Computed values

Cr1 Ir3 (space group #221), Ru-for-Cr substitution, on 1 of 8 sublattice sites / PBEsol (remark: doubtful) / M_tot per cell 9.738 Bohr magnetons